Calculated properties

r2SCAN+U gives FeAl(BO$_{3}$)$_{2}$ (space group C2, #5) a volume of 9 Å3/atom.

r²SCAN gives HfB$_{2}$O$_{5}$ (space group P$\bar{1}$, #2) a heat of formation of -3.0 eV/atom.

r²SCAN gives the (0001) surface of Tl6TeO12 (space group R-3) a specific surface energy of 0.6 J m⁻².

G0W0@r2SCAN (with r2SCAN's spin-orbit coupling added) gives SrIn$_{2}$P$_{2}$ (space group P6$_{3}$/mmc, #194) a calculated lowest direct energy gap at the G0W0 level including spin–orbit interaction of 1.12 eV and a calculated E$_{g}$,dir − E$_{g}$ (G0W0+SOC) of 0.00 eV.

r2SCAN+U gives YMoO$_{3}$ (space group Pnma, #62) (gap: HSE06, wavelength: 633, thickness: 200) a calculated Kane energy parameter of the lowest vertical band-to-band transition of 0.16 eV.

HSEsol predicts that Ga$_{4}$GeS$_{4}$ (space group Pa$\bar{3}$, #205) has a net magnetic moment μ of 0.0 μB per atom.

r²SCAN predicts that Ba$_{4}$Si$_{4}$C$_{3}$ (space group P2$_{1}$, #4) has a net magnetic moment μ of 0.0 μB per atom.

r²SCAN gives the (10$\bar{1}$1) surface plane of In$_{7}$B$_{6}$Se$_{6}$ (space group R$\bar{3}$, #148) an IP of 4.1 eV.

r²SCAN predicts that Ac$_{2}$Ge$_{2}$O$_{7}$ (space group P$\bar{1}$, #2) has a heat of formation of -2.8 eV/atom.

r²SCAN predicts that tetragonal CsN$_{3}$ (space group I4/mcm, #140) has a rigidity modulus of 6 GPa and a Young's modulus of 17 GPa.

r²SCAN predicts that the (210) surface of Hf3TaNi2 (space group Fd-3m) (no spin) has a specific surface energy of 2.4 J m⁻².

r²SCAN gives the (010) surface plane of Sc$_{3}$Os$_{2}$IrGe$_{2}$B (space group Amm2, #38) a work function Φ of 4.1 eV.